Computed values

Sr3N2 [C2/m]
functional: PBE0
calculated energy band gap: 2.25 eV

BaSrScAsO6 [F-43m]
functional: r2SCAN
average volume per atom: 12.4 Å³ per atom

KTlPbI4 [Cm]
functional: PBEsol
arithmetic mean of the Voigt and Reuss shear moduli: 6.71 GPa
Young's modulus (Voigt–Reuss–Hill average): 17.03 GPa
highest zone-center phonon frequency of the computed cell: 106.8 cm^-1
ΔH_mix relative to Tl2PbI4 (C2/m) and K2PbI4 (C2/m): 0.084 meV/atom
Poisson's ratio (Hill): 0.269
longitudinal sound velocity v_l (polycrystalline): 1.972 km/s

PtNiSi [P3m1]
functional: MACE-MPA-0 (machine-learned potential)
elastic stiffness constant C44: 46.39 GPa
Poisson's ratio (Hill): 0.375
longitudinal sound velocity v_l (polycrystalline): 4.469 km/s
S-wave velocity of the polycrystalline material: 2.001 km/s
Debye temperature (elastic): 280.4 K

Zr2Nb2CN [P3m1]
functional: PBEsol
elastic stiffness constant C33: 330.0 GPa
elastic stiffness constant C44: 37.80 GPa
Poisson's ratio (Hill): 0.353
longitudinal sound velocity v_l (polycrystalline): 6.019 km/s
S-wave velocity of the polycrystalline material: 2.866 km/s
Debye temperature (elastic): 390.5 K

AgSnGaF6 [P3], -3% biaxial strain in the (0001) plane
functional: r2SCAN
low-frequency dielectric constant: 29.7

Cd3Zn2S4Te [Imm2]
functional: PBEsol
average volume per atom: 23.8 Å³ per atom

Ba2MnTeO6 [Fm-3m], -0.75% biaxial strain in the (001) plane
functional: PBE0
remark: not the ground state
calculated energy band gap: 2.95 eV

Sr2MnSnO6 [I4/m], -1.2% biaxial strain in the (001) plane
functional: r2SCAN
average volume per atom: 11.9 Å³ per atom

Mg2Cd3SeTe4 [R3m], +1.6% biaxial strain in the (10-10) plane
functional: HSE06
calculated direct band gap: 1.354 eV
ΔE vs. the undeformed cell: 3.278 meV/atom
avg. in-plane stress (+ = tension): 0.981 GPa

LuZr3 [P-6m2]
functional: HSE06
average volume per atom: 24.9 Å³ per atom

Sr2AlNbO6 [Fm-3m], +3% biaxial strain in the (111) plane, other dimensions held
functional: PBEsol
calculated direct band gap: 2.826 eV